Computed values

## ordered MoS1.5Te0.5 (C2/m, No. 12), two-dimensional (2D) nanosheet, 2L
rVV10 results
cleaving energy: 0.5 J m-2